Computed values

- Ge2WO2F6 (space group Pc): HSE06 computed bandgap energy 4.22 eV